Simulation summary

| Compound | Case | Method | Remark | Result |
|---|---|---|---|---|
| a-Sb46Te54 (at.%) | - | r2SCAN+rVV10 | a learned potential made the glass | harmonic heat capacity (500 K) 0.198 J/(g K); harmonic heat capacity (600 K) 0.199 J/(g K) |
| a-Si40N40O20 | C_O | HSE06 | this method failed its lab check in oxides; a learned potential made the glass | standard deviation over sites of the transition level above valence band (+2/+1) 0.83 eV; standard deviation over sites of the transition level above valence band (+1/0) 0.83 eV; standard deviation over sites of the transition level above valence band (0/-1) 0.49 eV; standard deviation over sites of the transition level above valence band (-1/-2) 0.55 eV; standard deviation over sites of the transition level above valence band (+2/0) 0.77 eV; standard deviation over sites of the transition level above valence band (+1/-1) 0.55 eV |